Simulation summary

Within LDA, A15 V3Pb (Pm-3n) is found to have a D(E) averaged from about 0.2 eV below to about 0.2 eV above EF of 1.559 states/eV per atom. Co3Pd (P-3m1) (+3% uniaxial strain along [0001]) was studied in PBEsol, where its D(E) averaged from about 0.4 eV below to about 0.4 eV above EF equals 1.055 states/eV per atom, its spin polarization near the Fermi level equals -60.17 %, its maximum local spin moment equals 1.921 Bohr magnetons, its strain energy Es equals 10.24 meV atom⁻¹ and its longitudinal stress in uniaxial tension (+) or compression (−) equals 9.172 GPa.